DFT results

Q: What does r2SCAN give for La3Sc5O12 [Ia-3d]?
A: The F_vib(50 K) is 61 meV atom⁻¹, the F_vib(100 K) is 59 meV atom⁻¹, the F_vib(200 K) is 50 meV atom⁻¹, the F_vib(298 K) is 32 meV atom⁻¹, the F_vib(600 K) is -58 meV atom⁻¹ and the F_vib(1000 K) is -234 meV atom⁻¹.

Task: estimate the HSE06 with spin–orbit coupling result for positive charge carriers (holes) in KZn(CO3)F [P-6c2].
Answer: Seebeck coefficient S at T = 600 K and doping concentration 1e+18 cm⁻³ 836 uV/K, Seebeck coefficient S at T = 600 K and doping concentration 1e+19 cm⁻³ 638 uV/K, Seebeck coefficient S at T = 600 K and doping concentration 1e+20 cm⁻³ 440 uV/K and Seebeck coefficient S at T = 600 K and doping concentration 1e+21 cm⁻³ 246 uV/K

Q: What does r2SCAN and r2SCAN+rVV10 give for BaCa2Bi2 [P-3m1]?
A: The static relative permittivity is 13.

Q: What does r2SCAN give for double perovskite Sr2GdRuO6?
A: The phonon cutoff frequency is 747 cm-1, the DOS-weighted average phonon frequency ω_av is 297 cm-1, the Debye temp. (from avg. phonon frequency) is 570 K, the largest frequency gap in the phonon band structure is 107 cm-1, the zero-point energy (ZPE) is 55.3 meV atom⁻¹ and the heat capacity per unit mass at constant volume and 298 K is 0.386 J g⁻¹ K⁻¹.

Task: estimate the r2SCAN+U and HSE06 result for NiAlCrO4 [P4122] (remark: signs depend on the cell's orientation).
Answer: e14 component of the piezoelectric stress tensor 0.02 C/m²

Task: estimate the r2SCAN+U result for MgFe3Cr8O16 [P-4m2] (temp. 600 K).
Answer: phonon frequency at 50% of cumulative κ_lat (grain size 100 nm) 88 cm-1 and phonon frequency at 90% of cumulative κ_lat (grain size 100 nm) 264 cm-1

Q: What does HSE06 with spin–orbit coupling give for conduction electrons in Cs2Hg3Ge2S8 [P-1]?
A: The maximum PF/τ at room temperature with a Seebeck coefficient of at least 100 μV/K in magnitude is 2.6 ×10¹⁰ W/(m K² s) and the maximum PF/τ at 600 K with a Seebeck coefficient of at least 100 μV/K in magnitude is 8.4 ×10¹⁰ W/(m K² s).

Task: estimate the r2SCAN result for Y2WO6 [P212121] (temp. 600 K).
Answer: third-order anharmonic force in classically sampled thermal configurations as a percent of the harmonic force 20, percent of heat-carrying phonon scattering due to four-phonon processes 7 and Wigner coherence term as a percentage of total κ_L 34

Task: estimate the r2SCAN with spin–orbit coupling result for CuScTiS4 [Imma] (remark: The undoped crystal's own electrons and holes change the coefficient by 10 μV/K or more up to 10²⁰ per cm³ at 300 K, up to 10²⁰ at 600 K and up to 10²⁰ at 900 K, and the second set's often at heavier doping and lower temperature too. Those values hang on the overlap, and on giving electrons and holes the same relaxation time. r2SCAN can close a real gap. HSE06 gives these bands a gap of 0.34 eV).
Answer: intrinsic a-axis thermopower at room temperature 46 uV/K, intrinsic a-axis thermopower at 600 K 14 uV/K, intrinsic a-axis thermopower at 900 K -7 uV/K, intrinsic Seebeck coefficient along the b axis at room temperature -28 uV/K, intrinsic Seebeck coefficient along the b axis at 600 K 11 uV/K and intrinsic Seebeck coefficient along the b axis at 900 K 41 uV/K

Task: estimate the r2SCAN+rVV10 result for CdS [R3m] (temp. 300 K).
Answer: a-axis lattice thermal conductivity of a single 100 nm grain 4.7 W/(m K), grain-interior phonon thermal conductivity parallel to b at 100 nm grain size 4.7 W/(m K) and κ_L ∥ c (within one 100 nm grain) 3.9 W/(m K)

Q: What does r2SCAN+rVV10 give for CuSbTe2 [Pnma] (temp. 300 K)?
A: The 50% quantile of the κ_L-weighted phonon frequency distribution is 27 cm-1 and the 90% quantile of the κ_L-weighted phonon frequency distribution is 61 cm-1.

Q: What does r2SCAN+rVV10 give for MgSn5Te6 [C2/m] (temp. 300 K)?
A: The lattice contribution to the thermal conductivity is 1.2 W/(m K), the isotopically pure κ_ph is 1.2 W/(m K), the κ_lat (grain size 100 nm) is 1.1 W/(m K), the lattice thermal diffusivity α_L is 0.93 mm²/s, the isochoric heat capacity per unit volume is 1.32 MJ/(m³ K) and the anharmonic phonon linewidth as a percentage of phonon frequency (weighted by heat capacity) is 6.8.

Task: estimate the r2SCAN result for Ta12MoO33 [C2].
Answer: static relative permittivity 31

Task: estimate the r2SCAN result for spinel ZnCr2Se4.
Answer: minimum Zn–Se interatomic distance 2.45 angstrom and minimum Cr–Se interatomic distance 2.54 angstrom

Task: estimate the r2SCAN result for the Cu 2p core level of chalcopyrite CuGaTe2 (reference: copper, in space group 225).
Answer: binding energy below the valence band edge 932.79 eV, ΔBE 0.09 eV, core-level shift in the initial-state approximation -0.78 eV and final-state relaxation component of ΔBE 0.87 eV

Task: estimate the r2SCAN result for Ca4YO(BO3)3 [Cm].
Answer: second-order elastic constant C46 5.5 GPa

Q: What does r2SCAN give for Zr5ZnSb3 [P63/mcm]?
A: The Eliashberg coupling constant λ is 0.24, the share of the total EPC constant due to the three lowest-frequency phonon branches is 7 %, the T_c is 0.00 K, the anisotropic superconducting transition temperature is 0.00 K, the renormalized Sommerfeld coefficient γ_0(1 + λ_ep) is 10 mJ/(K² mol of formula units) and the total density of states at E_F (spin up + spin down) is 0.39 per eV per atom.

Q: What does r2SCAN+rVV10 and r2SCAN give for HgZn3Se4 [Pmn21]?
A: The wavenumber of the most intense infrared band is 186 cm-1, the intensity of the strongest IR band is 242 km/mol, the sum of IR intensities is 1374 km/mol and the maximum polar-mode LO frequency ω_LO is 244 cm-1.

Q: What does r2SCAN with spin–orbit coupling give for BaAgF5 [P-1] (remark: The undoped crystal's own electrons and holes change the coefficient by 10 μV/K or more up to 10¹⁸ per cm³ at 900 K, and the second set's often at heavier doping and lower temperature too. Those values hang on the gap, and on giving electrons and holes the same relaxation time. r2SCAN usually makes a gap too narrow. HSE06 gives these bands a gap of 2.98 eV)?
A: The intrinsic Seebeck coefficient at 900 K is 573 uV/K.

Task: estimate the r2SCAN result for RbCa(CO3)F [P-62m] (remark: signs depend on the cell's orientation).
Answer: e11 component of the piezoelectric stress tensor -0.07 C/m²

Q: What does r2SCAN with spin–orbit coupling give for conduction electrons in SiC [P3m1]?
A: The Seebeck coefficient S at T = 600 K and doping concentration 1e+21 cm⁻³ is -47 uV/K.

Task: estimate the r2SCAN with spin–orbit coupling result for holes in FeAsS [P21/c] (remark: The undoped crystal's own electrons and holes change the coefficient by 10 μV/K or more up to 10¹⁸ per cm³ at 600 K and up to 10²⁰ at 900 K, and the second set's often at heavier doping and lower temperature too. Those values, of which some even have their sign reversed, hang on the gap, and on giving electrons and holes the same relaxation time. r2SCAN usually makes a gap too narrow).
Answer: Seebeck coefficient S at T = 900 K and doping concentration 1e+18 cm⁻³ -99 uV/K, Seebeck coefficient S at T = 900 K and doping concentration 1e+19 cm⁻³ 141 uV/K, Seebeck coefficient S at T = 900 K and doping concentration 1e+20 cm⁻³ 443 uV/K and Seebeck coefficient S at T = 900 K and doping concentration 1e+21 cm⁻³ 264 uV/K

Task: estimate the r2SCAN+rVV10 and r2SCAN result for AgIn4AlTe8 [P-42m] (remark: signs depend on the cell's orientation).
Answer: e14 component of the piezoelectric stress tensor -0.15 C/m² and e36 component of the piezoelectric stress tensor -0.20 C/m²

Task: estimate the r2SCAN+rVV10 result for Cd5Se4S [P3m1].
Answer: mean force-constant self-term for Cd 91 N/m, mean force-constant self-term for Se 119 N/m and mean force-constant self-term for S 112 N/m

Q: What does r2SCAN+U give for Ba2YWO6 [C2/m]?
A: The minimum W–O interatomic distance is 1.92 angstrom, the minimum Y–O interatomic distance is 2.23 angstrom and the minimum Ba–O interatomic distance is 2.85 angstrom.

Task: estimate the r2SCAN with spin–orbit coupling result for BiSe2 [C2/m] (remark: The undoped crystal's own electrons and holes change the coefficient by 10 μV/K or more up to 10¹⁸ per cm³ at 600 K and up to 10¹⁹ at 900 K, and the second set's often at heavier doping and lower temperature too. Those values hang on the gap, and on giving electrons and holes the same relaxation time. r2SCAN usually makes a gap too narrow. HSE06 gives these bands a gap of 0.99 eV).
Answer: intrinsic electron or hole concentration at 600 K 5.9e+16 per cm³ and intrinsic electron or hole concentration at 900 K 1.7e+18 per cm³

Task: estimate the r2SCAN result for alpha-Zr(SO4)2.
Answer: phonon cutoff frequency 1359 cm-1, highest longitudinal-optic mode frequency at the Brillouin zone centre 1359 cm-1, DOS-weighted average phonon frequency ω_av 525 cm-1, Debye temp. (from avg. phonon frequency) 1008 K, largest frequency gap in the phonon band structure 343 cm-1 and zero-point energy (ZPE) 97.7 meV atom⁻¹

Task: estimate the r2SCAN result for MgHfIrAl [F-43m] (temp. 600 K).
Answer: median mean free path of heat-carrying phonons 17 nm, median speed of heat-carrying phonons 2.3 km s⁻¹ and median phonon lifetime (heat-carrying modes) 7.3 ps

Task: estimate the r2SCAN+U result for YCoO3 [Pnma] (temp. 300 K).
Answer: lattice thermal conductivity along the a axis 11 W/(m K), κ_lat (b axis) 11 W/(m K) and κ_L,c 11 W/(m K)

Task: estimate the r2SCAN+U result for TiV2O6 [Cm] (remark: without LO-TO splitting).
Answer: highest phonon wavenumber at q = 0 (without LO–TO splitting) 841 cm-1

Q: What does r2SCAN give for MoB [I41/amd] (temp. 600 K) (remark: metallic, and in good metals electrons carry most of the heat; by r2SCAN, their part is 55 W/(m K) at 300 K; the lattice part leaves out scattering by electrons, so may be too high)?
A: The lattice contribution to the thermal conductivity is 21 W/(m K), the isotopically pure κ_ph is 29 W/(m K), the κ_lat (grain size 100 nm) is 14 W/(m K), the lattice thermal diffusivity α_L is 5.6 mm²/s, the isochoric heat capacity per unit volume is 3.69 MJ/(m³ K) and the anharmonic phonon linewidth as a percentage of phonon frequency (weighted by heat capacity) is 0.75.

When CaCl2 (Pnnm) is measured, the thermal conductivity is 0.04 W/(cm K).
Q: What does r2SCAN+rVV10 give for hydrophilite (CaCl2) (temp. 300 K)?
A: The lattice thermal conductivity along the a axis is 2.2 W/(m K), the κ_lat (b axis) is 2.6 W/(m K) and the κ_L,c is 2.8 W/(m K).